When a Hf atom (bonded to 4 Br, and to N of the surface) of intact adsorbed HfBr4 on β-Si3N4(0001) (6.0 NH2/nm², 6.0 NH/nm²) (at a coverage of 0.67/nm²) is calculated with r2SCAN+rVV10, the distance from Hf to its nearest bonded Br neighbour is 2.50 Å, the maximum Hf–Br bond length is 2.58 Å, the r(Hf_ads–N_surf) is 2.19 Å and the height z (z = 0 at the top heavy atom of the adsorbate-free surface) is 2.1 Å.
We ran HSE06 on r2SCAN geometries on the O atom (of those within 4 Å) whose 1s level changes most at an O vacancy (charge 0) in low-density a-InGaZnO4 (ρ = 4.75 g/cm³) (remark: such values missed their lab check; a learned potential made the glass; some sites aren't minima in HSE06; some sites include a lasting rearrangement of the glass) and found that its average absolute ¹⁷O quadrupole coupling constant C_Q for 30 sites is 4.72 MHz, its unsigned ¹⁷O QCC (C_Q), min. over 30 sites is 2.76 MHz, its upper end of the range of ¹⁷O C_Q magnitudes across 30 sites is 6.43 MHz, its 1σ spread in the magnitude of C_Q(¹⁷O) across 30 sites is 1.00 MHz, its mean magnitude of the ¹⁷O quadrupolar coupling constant C_Q over the 5 sites coordinated by 2 In and 1 Ga is 5.16 MHz and its mean magnitude of the ¹⁷O quadrupolar coupling constant C_Q over the 5 sites coordinated by 2 In and 1 Zn is 4.91 MHz.
We ran optB88-vdW//r2SCAN+rVV10 on the reaction HfCp(NMe2)3 → Hf(C5H5)(NMe2)2* + NMe2* (HfCp(NMe2)3 = (cyclopentadienyl)tris(dimethylamido)hafnium) on amorphous WO3 with 4.1 OH per nm² (a model of tungsten's native oxide) (1.46 nm² cell) (remark: not checked against measurements; one patch of a glass that a learned potential made) and found that its energy change of reaction from isolated reactants to adsorbed products is -1.99 eV.
We ran transition-state theory with Eckart tunneling on PBE0-D3(BJ)//ωB97X-D3(BJ) on the gas-phase ligand-exchange reaction AlF3 + Zn(C2H5)2 → Al(C2H5)F2 + Zn(C2H5)F (remark: not checked against measurements; in ωB97M-V at 300 °C it's limited by the products' separation, so only an upper bound; part of the path wasn't followed, so the barrier may be higher; overstated, as the saddle lies below the reactants; the pair may be trapped as a complex) and found that its log₁₀ of the rate coefficient in cm³ molecule⁻¹ s⁻¹ at 100 °C in the high-pressure limit is -15.3, its log₁₀ of the rate coefficient in cm³ molecule⁻¹ s⁻¹ at 200 °C in the high-pressure limit is -13.9, its log₁₀ of the rate coefficient in cm³ molecule⁻¹ s⁻¹ at 300 °C in the high-pressure limit is -13.0 and its log₁₀ of the rate coefficient in cm³ molecule⁻¹ s⁻¹ at 400 °C in the high-pressure limit is -12.3.
We ran r2SCAN-D4//ωB97X-D3(BJ) on the gas-phase dissociation SnCl4(NHMe2) → SnCl4 + HNMe2 (remark: not checked against measurements) and found that its D_0 is 0.87 eV.
When interstitial O in zinc-blende GaP (F-43m) (neutral) is calculated with DFT-PBEsol (remark: rough, as an atom is too loosely held to be harmonic), the on-site spring constant k_min of oxygen in the most compliant direction is 0.7 eV/Å², the intermediate principal on-site spring constant k_mid of oxygen is 5.4 eV/Å² and the largest eigenvalue of the on-site force-constant matrix of O is 45.0 eV/Å².
We ran harmonic transition-state theory on RPBE//rev-vdW-DF2 on the surface reaction MoCl5(ads) + B(ads) → MoCl4(ads) + BCl(ads) on Mo(321) (remark: the barrier may be far too high, as the path may not begin at the reactant's lowest pose; further bonds break past the saddle) and found that its log₁₀(k_1/s⁻¹), forward step, per site with θ = 1 for each adsorbed reactant, T = 200 °C is 1.7, its log₁₀(k_1/s⁻¹), forward step, per site with θ = 1 for each adsorbed reactant, T = 300 °C is 3.6, its log₁₀(k_1/s⁻¹), forward step, per site with θ = 1 for each adsorbed reactant, T = 400 °C is 5.0 and its 300 °C reverse rate constant per site at unit coverages, log10(k/s⁻¹) is -1.5.
We ran transition-state theory on r2SCAN+rVV10 on isopropoxodimethylaluminium adsorbed on a full inhibitor layer of acetic acid (bound by AcOH → C2H3O2* + ½ H2; 7.6 per nm²) on bare (0001) face of ruthenium (slab cell with a surface area of 1.57 nm²) (remark: not checked against measurements; the inhibitors move aside, over an unknown barrier; with estimated vibrations) and found that its E_a(molecular desorption, 250 °C) in the Arrhenius rate law is 1.09 eV, its log₁₀ of the Arrhenius prefactor for desorption of the intact molecule, in s⁻¹, at 250 °C is 19.6, its log10 of the rate coefficient for molecular desorption in s⁻¹ at 150 °C is 6.6, its log10 of the rate coefficient for molecular desorption in s⁻¹ at 250 °C is 9.2 and its log10 of the rate coefficient for molecular desorption in s⁻¹ at 350 °C is 10.8.
When an isolated neutral C–Ni atom pair (lowest-energy electronic solution found, interaction potential in units of the bare nucleus–nucleus Coulomb energy) is calculated with scalar-relativistic r2SCAN (remark: not checked against measurements), the screening function Φ(R = 0.35 Å) is 0.137, the screening function Φ(R = 0.4 Å) is 0.112, the screening function Φ(R = 0.45 Å) is 0.0908, the screening function Φ(R = 0.5 Å) is 0.0727, the screening function Φ(R = 0.6 Å) is 0.0446 and the screening function Φ(R = 0.7 Å) is 0.0271.
When Hf0.5Zr0.5O2 (polar orthorhombic Pca2₁) doped with Ca on 3.12% of the cation sublattice and charge-balanced by vacancies on 1.56% of O sites (Zr16Hf15CaO63 SQS (one configuration), (111) film strained biaxially by +1%, collective polarization reversal, anions crossing the cation planes, Pbcm-mediated) is calculated with r2SCAN+rVV10 (remark: not checked against measurements), the energy barrier for polarization reversal is 154.8 meV per formula unit, the reaction energy of polarization switching, E_final − E_initial, without dopant rearrangement is 0.2 meV per formula unit, the half of the polarisation reversal 2P_s along the c-axis is 67.4 μC cm⁻² and the spontaneous polarization along the film normal is 38.8 μC cm⁻².
We ran LAK on r2SCAN geometries on Si3Ge (P-4m2) containing 1.5×10²¹ Sb atoms/cm³ in place of 4.17% of the Si atoms (ordered alloy, periodic array of neutral dopants, site beside 2 Si and 2 Ge, at the undoped r2SCAN lattice, site symmetry mm2, no spin-orbit coupling) (remark: not checked against measurements; another form is close in energy, and other methods may prefer it; the sampled k-points may miss some valleys) and found that its E_F relative to the CB edge is 0.482 eV.
We ran B2GP-PLYP-D3(BJ)//ωB97X-D3(BJ) on the gas-phase dissociative ionization e⁻ + MnCpF → MnCp + F⁺ + 2 e⁻ (remark: not checked against measurements) and found that its thermodynamic threshold (T = 0 K) is 22.81 eV.
When W (Im-3m) (in tension along [210], other stresses relaxed) is calculated with DFT-r2SCAN, the true stress at 15% tensile strain is 31.3 GPa.
We ran transition-state theory on r2SCAN-D4//PBE0-D3(BJ) on the gas-phase reaction Ge(iPr)Cl3 → GeHCl3 + propene (remark: not checked against measurements) and found that its log10 k∞ (s⁻¹) at 200 °C is -24.9, its log10 k∞ (s⁻¹) at 300 °C is -18.3 and its log10 k∞ (s⁻¹) at 400 °C is -13.5.
When one H2O molecule in amorphous Ga2O3 network is calculated with transition-state theory on PBE0-D3(BJ) on r2SCAN+rVV10 geometries (remark: not checked against measurements; a learned potential made the glass; for the intact gas, which may also react with the glass; may be too low, as a cell with no path isn't counted; uncertain by an order of magnitude or more; a real film may be far more permeable; in some cells the gas reacts beyond the saddle, or one of the path's saddles is unconfirmed, so the barrier may be too low), the log10 of the permeability in mol/(m s Pa) (dilute gas, 25 °C, median from one cell) is -55.3, the log10 of the permeability in mol/(m s Pa) (dilute gas, 200 °C, median from one cell) is -41.0 and the log10 of the permeability in mol/(m s Pa) (dilute gas, 400 °C, median from one cell) is -33.8.
When a vacuum-separated HfO2 (100) slab containing 6 cation planes and constructed from the tetragonal structure (space group P42/nmc) (orientation given in the axes of a 3.6 × 3.6 × 5.2 Å cell, both faces clean) is calculated with r2SCAN+rVV10 (remark: not checked against measurements; the film left that phase as it relaxed, and what it became depends on the search), the slab energy in excess of the bulk crystal divided by the total area of both surfaces is 1.599 J m⁻², the energy with respect to the bulk monoclinic (P21/c) phase is 739.6 meV per cation and the absolute value of the vacuum-level discontinuity across the film is 0.00 eV.
When a Ga atom (bonded to 4 O at 1.82 to 1.86 Å) in non-crystalline In–Ga–Zn oxide with [In]:[Ga]:[Zn] = 1:1:4 (defect-free quenched configuration #3) is calculated with LAK on r2SCAN geometries (remark: such values missed their lab check; a learned potential made the glass), the ⁷¹Ga quadrupole coupling C_Q (eQV_zz/h) is 6.4 MHz.
We ran ωB97M-V/SMD//B3LYP-D4 on the aqueous cleavage of the Si-N bond of Si(NH2)2F-NHSiH3 (a cluster model of silicon nitride) by HF with H3PO4 (3 further explicit waters, etchant at 1 mol/L, its parts already together, associative path) (remark: this method missed its lab check; in ωB97M-V/SMD it lies below a neighboring minimum, so is no barrier from that side) and found that its relative Gibbs energy of TS2 (hydrogen transfer, 25 °C, separated reactants as zero) is -55.1 kJ mol⁻¹.
When Fe on the Si site (Fe_Si) in sinoite (Si2N2O) (most stable configuration of each charge state) is calculated with DD-r2SCAN (remark: not checked against measurements), the V_rel (q = 0) is 8.6 Å^3.
When an ordered monolayer of the thiol C10H5F17S (R-SH → RS* + H*, R = 1H,1H,2H,2H-perfluorodecyl, H* on a surface anion) on bare wurtzite ZnO(10-10) (2.39 molecules/nm², 2 per cell) is calculated with optB88-vdW on rev-vdW-DF2 geometries (remark: not checked against measurements), the grafting energy per molecule from the vapour onto the ungrafted surface (favourable when negative) is -3.11 eV.
We ran ωB97M-V//ωB97X-D3(BJ) on the gas-phase dissociative electron attachment e⁻ + InMe(CF3) → InMe⁻ + CF3 (remark: not checked against measurements) and found that its thermodynamic threshold (T = 0 K) is 1.16 eV.
When a Zn atom (neighbours O at 1.95, 1.96 and 1.99 Å; nearest metal Zn at 2.86 Å; 1.92 Å from the defect) at an O vacancy (charge +1; the missing O was bonded to 1 Ga and 3 Zn; nearest metals Ga at 1.7 Å, Zn at 1.9 Å, Zn at 2.2 Å, Zn at 2.7 Å and Zn at 3.3 Å) in amorphous gallium zinc oxide with an atomic Ga:Zn ratio of 1:5 is calculated with LAK on r2SCAN geometries (remark: not checked against measurements; a learned potential made the glass; the structure isn't a minimum in HSE06; the isotropic part lacks core polarization; this form is never the stable one in HSE06), the ⁶⁷Zn isotropic hf coupling is 163 MHz, the ⁶⁷Zn hyperfine coupling A_xx (smallest-magnitude principal value) is 153 MHz, the intermediate-magnitude principal value of the ⁶⁷Zn hyperfine tensor is 154 MHz and the ⁶⁷Zn hyperfine coupling A_zz (largest-magnitude principal value) is 182 MHz.
When the etch step (*Si)2(*SiH)GeH + Cl2(g) → (*Si)2GeHCl + *SiHCl (Cl2 breaking the Ge-Si dimer bond) on Si0.5Ge0.5(100) (2×1) reconstruction with one H on each atom of the dimers (initial bond lengths at one Ge site: Ge–H 1.54 Å, Ge–Si 2.40, 2.41, 2.44 Å, cell area 1.22 nm²) is calculated with r2SCAN+rVV10 (remark: this method missed its lab check on barriers; a lower path may exist; one random arrangement of the alloy), the intrinsic activation energy (relative to the adsorbed reactant) is 0.29 eV, the apparent activation barrier relative to the separated reactants is 0.04 eV, the activation energy of the reverse reaction is 3.24 eV and the overall activation energy, taken as the largest climb from any state to a later one is 0.29 eV.
We ran PBE0-D3(BJ)//ωB97X-D3(BJ) on the gas-phase dissociative electron attachment e⁻ + CF3CH=CHF → CF3CCHF + H⁻ (parent molecule: (E)-1,3,3,3-tetrafluoropropene) (remark: not checked against measurements) and found that its thermodynamic threshold (T = 0 K) is 4.24 eV.
When free-standing 1T-SnS2 monolayer with As at the S site is calculated with rev-vdW-DF2 (remark: not checked against measurements), the E_form of the neutral defect relative to elemental solid As and α-S is 2.07 eV.
We ran DFT-r2SCAN on an ordered substitutional alloy with Al occupying 1/4 of the Ga sites in GaN (P63mc, #186) (B4 (wurtzite) lattice, electrically neutral P3m1 cell of Ga3AlN4, layered ordering with all-Al (0001) planes, [-12-10] shear deformation on (10-10), all other stresses held at zero) and found that its Al-N bond length (most elongated bond of this type) under a shear strain of 17.5% is 1.961 Å, its Al-N bond length (most elongated bond of this type) under a shear strain of 21% is 1.970 Å, its Al-N bond length (most elongated bond of this type) under a shear strain of 24.5% is 1.978 Å, its Al-N bond length (most elongated bond of this type) under a shear strain of 28% is 1.985 Å, its Al-N bond length (most elongated bond of this type) under a shear strain of 29.8% is 1.988 Å and its Al-N bond length (most elongated bond of this type) under a shear strain of 31.5% is 1.990 Å.
When Ru2NbAl (Fm-3m, #225) is calculated with DFT-PBEsol (remark: not checked against measurements; it has a gap in HSE06, so may be no metal), the electron-phonon coupling strength λ is 0.0645, the transport electron-phonon coupling constant λ_tr is 0.0639 and the Allen-Dynes logarithmic average phonon frequency is 21.6 meV.
We ran DFT-r2SCAN on a free-standing 3 nm thick (010) film of NiSi (Pnma) (18 atomic layers, 300 K, current along [100], by projection on atomic spheres) and found that its proportion of the total ballistic conductance G_bal on the Ni and Si atoms of plane 1 from the top is 7.7 %, its proportion of the total ballistic conductance G_bal on the Ni and Si atoms of plane 2 from the top is 5.5 %, its proportion of the total ballistic conductance G_bal on the Ni and Si atoms of plane 3 from the top is 5.1 %, its proportion of the total ballistic conductance G_bal on the Ni and Si atoms of plane 4 from the top is 5.1 %, its proportion of the total ballistic conductance G_bal on the Ni and Si atoms of plane 5 from the top is 5.2 % and its proportion of the total ballistic conductance G_bal on the Ni and Si atoms of plane 6 from the top is 5.3 %.
When ZrO2:Ce (antipolar Pbca, 6.25% of cation sites, adjacent cation planes ⊥ polar-phase b filled sequentially) (Zr30Ce2O64 supercell, zero stress) is calculated with r2SCAN+rVV10, the ECN of Ce is 6.8, the average first-shell bond length of Ce is 2.269 Å, the ECN of Zr is 6.8, the average first-shell bond length of Zr is 2.152 Å, the ECN of O is 3.4 and the average first-shell bond length of O is 2.155 Å.
We ran binary-encounter-Bethe (BEB) theory on Hartree-Fock orbitals with an ωB97M-V threshold on gaseous IrH(PF3)2 (name: hydridobis(trifluorophosphine)iridium) (remark: not checked against measurements; Hartree-Fock's electronic state may differ from DFT's) and found that its total electron-impact ionization cross section at 10 eV is 0.306 Å², its total electron-impact ionization cross section at 12 eV is 0.934 Å², its total electron-impact ionization cross section at 15 eV is 2.15 Å², its total electron-impact ionization cross section at 20 eV is 4.32 Å², its total electron-impact ionization cross section at 30 eV is 9.07 Å² and its total electron-impact ionization cross section at 50 eV is 14.0 Å².
When SiF2Br⁻ formation by electron attachment to gas-phase SiF2BrI with loss of a neutral iodine atom is calculated with ωB97M-V//ωB97X-D3(BJ) (remark: not checked against measurements), the thermodynamic threshold (T = 0 K) is 0.35 eV.
We ran a mean-field microkinetic model on optB88-vdW//rev-vdW-DF2 (worse than guessing on published processes) on thermal ALD of CoSi on Co/Si-terminated CoSi(100) from Co(iPr-dad)2, then SiH2Cl2 (doses: 10 Pa for 2 s then 100 Pa for 10 s, with 5 s purges, iPr-dad: 1,4-diisopropyl-1,4-diazabutadiene) (remark: this model missed its lab check; growth from the precursor alone may be false; the model has no sink for the precursor's carbon, so any that stays limits growth; some by-products' volatility is assumed; no growth of CoSi, with solid Si3N4 favoured; that may be false, as this functional puts deposition too far uphill; not yet steady) and found that its net Co atom uptake per ALD cycle at 100 °C is 0.00 atoms/nm² and its net Si atom uptake per ALD cycle at 100 °C is 0.0078 atoms/nm².